First-principles data

In2Cu2Te3S (C2) by r²SCAN+rVV10 → band centre from the valence band top (filled shells, Te 5s) -11.66 eV, electrons per atom (filled shells, Te 5p) 4.5, band centre from the valence band top (filled shells, Te 5p) -3.19 eV, electrons per atom (filled shells, S 3p) 4.7, band centre from the valence band top (filled shells, S 3p) -4.31 eV
iron gold oxide (Fe2AuO) (Ima2) by DFT (r2SCAN) → theoretical band gap with spin-orbit coupling 0.00 eV
Sr2Ir2Zn3Ga (Cm) by DFT (r2SCAN) → permittivity at 633 nm (ε1) -7.8, permittivity at 633 nm (ε2) 20
intermetallic U2Ni2Sn (P4/mbm) by DFT (r2SCAN) → energy of formation -0.27 eV/atom
cesium scandium sulfide (CsScS2) (R-3m) by hybrid DFT (HSE06) → theoretical band gap 2.58 eV
intermetallic RhAu2In2Bi2 (C2/m) by DFT (r2SCAN) → colour CIELAB (L*) 84, colour CIELAB (a*) -1, colour CIELAB (b*) 0.00, colour CIELAB (C*) 1
intermetallic Y8Pd24Al (Pm-3m) by DFT (r2SCAN) → reflectance (450 nm) 52 %, reflectance (550 nm) 57 %, reflectance (633 nm) 56 %, reflectance (650 nm) 56 %
MnPd11 (Immm) by DFT (r2SCAN) → log moment slope with log volume 0.43, hydrostatic bulk modulus 176 GPa